Computed values

Calculations on the reaction SiH2Cl2(g) → SiH2Cl* + Cl* (dissociative adsorption) at the two atoms of one dimer (bare Si and bare Si) on H-terminated Si(001)-(2×1) apart from the reaction site, with one subsurface Ge atom directly below the reaction site (2.36 nm² simulation cell) with ωB97M-V//r²SCAN+rVV10 (remark: r2SCAN+rVV10 missed its lab check on barriers) yield an activation barrier (from the adsorbed state) of 0.13 eV, a transition-state energy (relative to the separated reactants) of -0.41 eV, a reverse barrier of 2.11 eV and an overall barrier (largest rise from any state to a later one) of 0.13 eV. Calculations on the reaction C3H9Si* + H2 → C3H10Si + H* at a full inhibitor layer of hexamethyldisilazane (bound by SiMe3(NHSiMe3) + H* → SiC3H9* + SiC3H11N; 0.7 per nm²) on methyl-functionalized amorphous SiO2 (model of SiOCH) with 2.8 Si-CH3/nm² and 1.4 OH/nm² (1.45 nm² periodic slab model) with optB88-vdW//r²SCAN+rVV10 (remark: r2SCAN+rVV10 missed its lab check on layers' densities and losses; one patch of a glass that a learned potential made; the slab may have a lower form) yield an activation barrier (from the adsorbed state) of 2.64 eV, a transition-state energy (relative to the separated reactants) of 2.53 eV, a reaction energy (from the separated reactants to the adsorbed products) of 0.87 eV, a reaction energy (from the separated reactants to the separated products) of 1.50 eV and a desorption energy of the gaseous product of 0.63 eV. With RPBE//r²SCAN+rVV10, we obtain for the reaction SiH2Cl2(g) → SiHCl2* + H* (dissociative adsorption) at the two atoms of one dimer (bare Si and bare Si) on biaxially strained (−1.5%) clean Si(001)-(2×1) (2.29 nm² simulation cell) (remark: r2SCAN+rVV10 missed its lab check on barriers) an activation barrier (from the adsorbed state) of 0.21 eV, a transition-state energy (relative to the separated reactants) of 0.40 eV, a reverse barrier of 2.00 eV and an overall barrier (largest rise from any state to a later one) of 0.40 eV. With rev-vdW-DF2//r²SCAN+rVV10, we obtain for the etch step *AlCl + *OH + HCl(g) → *AlCl-Cl + H2O(g) (HCl turning OH into H2O) on chlorinated α-Al2O3(0001), with 5.1 terminal Cl and 5.1 bridging OH per nm² (in-plane supercell area: 1.37 nm2) (remark: not checked against measurements) an activation barrier (from the adsorbed state) of 1.30 eV and a transition-state energy (relative to the separated reactants) of 1.13 eV. With optB88-vdW//r²SCAN+rVV10, we obtain for the reaction SiMe3(NMe2) → SiC4H12N* + CH3* (SiMe3(NMe2) = (dimethylamino)trimethylsilane) on bare Mo(110) (1.12 nm² cell) (remark: r2SCAN+rVV10 missed its lab check on barriers) an activation barrier (from the adsorbed state) of 0.62 eV and a transition-state energy (relative to the separated reactants) of -0.53 eV. Calculations on the etch step (*N)2(*NH)Si(SH) + H2O(g) → (*N)2(*NH)Si(OH) + H2S(g) (H2O replacing SH) on β-Si3N4(0001) (NH2: 6.0 nm⁻², NH: 6.0 nm⁻²) (lateral cell size: 1.50 nm²) with HSE06-D3(BJ)//r²SCAN+rVV10 with a ωB97M-V cluster correction (remark: r2SCAN+rVV10 missed its lab check on barriers; a higher saddle may lie on the way) yield an activation barrier (from the adsorbed state) of 1.87 eV, a transition-state energy (relative to the separated reactants) of 1.49 eV and a reverse barrier (from the adsorbed products) of 2.47 eV. With rev-vdW-DF2//r²SCAN+rVV10, we obtain for the reaction [C2H3O2]* + MoOF4 → F* + [C2H3O2]MoOF3* at a full inhibitor layer of acetic acid (bound by AcOH → C2H3O2* + ½ H2; 5.6 per nm²) on clean TiN (100) facet (1.78 nm² periodic slab model) (remark: not checked against measurements; its electronic state is in doubt; the adsorbed precursor is ionized, so this holds only at about one per cell) an activation barrier (from the adsorbed state) of 0.75 eV. With optB88-vdW//r²SCAN+rVV10, we obtain for the reaction 2 SiC4H11O3* → SiC4H10O3* + C4H10 + SiH2O3* at a full inhibitor layer of butyltrihydroxysilane (bound by Si(nBu)(OH)3 → SiC4H11O3* + ½ H2; 5.4 per nm²) on bare W(110) (1.48 nm² cell) (remark: r2SCAN+rVV10 missed its lab check on layers' densities and losses; other bonds change too) an activation barrier of 2.38 eV. Calculations on the reaction MoOCl4 → MoOCl3* + Cl* (with one of the surface's O pulled off it and onto the Mo) on a-Ta2O5 with a surface OH coverage of 4.7 per nm² (1.27 nm² periodic slab model) with rev-vdW-DF2//r²SCAN+rVV10 (remark: r2SCAN+rVV10 missed its lab check on barriers; a lower path may exist; includes a surface proton's move; one patch of a glass that a learned potential made; the slab has a lower form) yield an activation barrier (from the adsorbed state) of 0.46 eV. With ωB97M-V//r²SCAN+rVV10, we obtain for the ligand transfer F* + BCl3 → Cl* + BFCl2, which hands Cl to the added Al atom (originally bonded to 5 F) on α-AlF3(01-12) plus one AlF3 unit (in-plane supercell area: 1.92 nm2) (remark: r2SCAN+rVV10 missed its lab check on barriers; a higher saddle may lie on the way; much of the barrier may be the way back from a partly reacted state; the barrier may be largely the molecule's release from another site) an activation barrier (from the adsorbed state) of 1.19 eV, a transition-state energy (relative to the separated reactants) of 0.14 eV, a reverse barrier (from the adsorbed products) of 0.88 eV and an overall barrier (largest rise from any state to a later one, desorption included) of 1.19 eV. With r²SCAN+rVV10, we obtain for the etch step *AlF + *F → AlF2(g) (the Al is an adatom, and takes F from the terrace) on RuAl(110) with 4.0 F per nm² on its terrace (in-plane supercell area: 1.00 nm2) (remark: not checked against measurements; a higher saddle may lie on the way; r2SCAN+rVV10's magnetism here may be an artefact) an activation barrier of 0.14 eV. With r²SCAN on r²SCAN+rVV10 geometries, we obtain for the reaction Si-O + NH3 → Si-NH2 + H-O of one molecule with one Si-O bond in methylated silica glass (SiCOH) with equal numbers of methyl groups and Si atoms (simulation cell Si22C22O33H66) (for the bond that gave the lowest TS in the search) (remark: barely checked against measurements; the glass is a bond-switching model; probably about 0.2 eV too low, to judge by coupled cluster on molecules) an activation barrier (from the molecule's lowest state beside the bond) of 1.17 eV. Calculations on the ligand transfer Cl* + Hhfac → hfac* + HCl, which hands hfac to a top Hf atom (originally bonded to 4 O and 3 Cl) on chlorinated (-111)-oriented slab of monoclinic HfO2 with 9.2 × 10¹⁴ chlorine atoms per cm² (in-plane supercell area: 1.31 nm2) with RPBE//r²SCAN+rVV10 (remark: r2SCAN+rVV10 missed its lab check on barriers; a lower path may exist; includes the strain of a crowded layer; the saddle may be that of another motion) yield an activation barrier (from the adsorbed state) of 1.81 eV, a transition-state energy (relative to the separated reactants) of 2.12 eV and an overall barrier (largest rise from any state to a later one, desorption included) of 2.12 eV. With ωB97M-V//r²SCAN+rVV10, we obtain for the reaction O-Mg(C5H5)* + H2O → O-Mg(OH)* + CpH (co-reactant's ligand exchange; following O-H* + MgCp2 → O-Mg(C5H5)* + CpH; the grafted Mg is bonded to one O and two OH of the surface) on hydroxylated MgO(111), with 13.1 bridging OH per nm² (0.91 nm² cell) (remark: r2SCAN+rVV10 missed its lab check on barriers; a lower path may exist) an activation barrier (from the adsorbed state) of 1.13 eV, a transition-state energy (relative to the separated reactants) of 0.43 eV, a reverse barrier (from the adsorbed products) of 0.46 eV and an overall barrier (largest rise from any state to a later one, desorption included) of 1.13 eV. Calculations on the reaction Ru(dmbd)(CO)3 → C9H9O3Ru* + H* (by C-H scission; Ru(dmbd)(CO)3 = tricarbonyl(2,3-dimethylbutadiene)ruthenium) on amorphous MoO3 with 4.1 OH per nm² (a model of molybdenum's native oxide) (1.46 nm² cell) with r²SCAN+rVV10 (remark: this method missed its lab check on barriers; an electron probably moves on adsorption; from a constrained structure, not a true saddle; one patch of a glass that a learned potential made) yield an activation barrier (from the adsorbed state) of 1.42 eV. With ωB97M-V//r²SCAN+rVV10, we obtain for the etch step HF(g) → F (on 1 Ti) + H (on 1 O) (HF splitting its H-F bond, starting over Ti and O) on bare anatase TiO2(101) (1.16 nm² cell) (remark: not checked against measurements) an activation barrier (from the adsorbed state) of 0.26 eV, a transition-state energy (relative to the separated reactants) of -0.36 eV and a reverse barrier of 0.82 eV. Calculations on the reaction Al(CH3)3(g) → Al(CH3)2* + CH3* (dissociative adsorption) at two neighbouring atoms of a step's edge (bare Si and bare Si) on otherwise H-passivated 4H-SiC(000-1) surface with bilayer-high steps (2.62 nm² simulation cell) with r²SCAN+rVV10 (remark: this method missed its lab check on barriers; a spin crossing wasn't calculated; no saddle was found) yield an activation barrier (from the start of the path) of 0.00 eV. Calculations on the reaction GaH(g) + H* → GaH2* (insertion in a surface bond) at a surface Ga atom on H-covered GaN(0001) (H on three top atoms in four, 1.05 nm² cell) with rev-vdW-DF2//r²SCAN+rVV10 (remark: not checked against measurements) yield an activation barrier (from the adsorbed state) of 1.70 eV, a transition-state energy (relative to the separated reactants) of -0.70 eV and a reverse barrier of 1.40 eV. With rev-vdW-DF2//r²SCAN+rVV10, we obtain for the reaction SiMe3* → SiMe2* + Me* (further dissociation; following SiMe3(NMe2) → SiMe3* + NMe2*; the grafted Si is bonded to three Cu of the surface) on bare Cu(111) (0.88 nm² cell) (remark: not checked against measurements) an activation barrier of 1.12 eV and a reverse barrier of 0.29 eV. With ωB97M-V//r²SCAN+rVV10, we obtain for the reaction N-H* + AsH3 → N-AsH2* + H2 on amorphous Si2N2O substrate exposing 1.7 NH2, 3.4 OH and 3.4 NH sites per square nanometer (1.18 nm² periodic slab model) (remark: r2SCAN+rVV10 missed its lab check on barriers; its edge-sharing tetrahedra may be unusually reactive; one patch of a glass that a learned potential made; the slab has a lower form) an activation barrier (from the adsorbed state) of 2.39 eV and a transition-state energy (relative to the separated reactants) of 2.04 eV. Calculations on the reaction Sn (second layer) + Ge (top layer) → Sn (top layer) + Ge (second layer) (direct exchange between the top two layers; the two bonded atoms swap places directly, with no adatom or vacancy to help) on H-covered Ge(001)-2×1 (2.56 nm² cell) with r²SCAN+rVV10 (remark: not checked against measurements) yield an activation barrier of 2.73 eV, a reverse barrier of 2.69 eV and an overall barrier (largest rise from any state to a later one) of 2.73 eV. Calculations on the etch step (*Ge)2(*GeH)GeH + HF(g) → (*Ge)2(*GeH)GeF + H2(g) (HF replacing H) on germanium (100) surface in the 2×1 reconstruction with one hydrogen atom at each end of every dimer (lateral cell size: 1.28 nm²) with rev-vdW-DF2//r²SCAN+rVV10 (remark: r2SCAN+rVV10 missed its lab check on barriers) yield an activation barrier (from the adsorbed state) of 1.29 eV, a transition-state energy (relative to the separated reactants) of 1.09 eV and a reverse barrier (from the adsorbed products) of 1.55 eV.